Computed values

ZnMgSe2 (R3m, #160), uniaxial ε_[11-20] = +1.5%, ε⊥ = 0 by PBEsol → strain-induced change in total energy 1.447 meV per atom, uniaxial tensile stress (negative in compression) 1.264 GPa
Bi2Te3, sheet, +1% uniaxial strain along a shortest lattice vector by PBEsol → strain-induced change in total energy 0.495 meV per atom, uniaxial stress (tension positive) 0.501 N/m
Pt3Ti3Ge2Si (P3m1, #156), ε_biax = -0.5% in the (0001) plane by PBE → strain-induced change in total energy 0.800 meV per atom, mean biaxial stress (tension positive) -1.468 GPa
Ni3Co2Si10 (I4/mmm, #139), ε_biax = -0.75% in the (001) plane by GFN1-xTB (tight binding) → strain-induced change in total energy 0.583 meV per atom, mean biaxial stress (tension positive) -0.541 GPa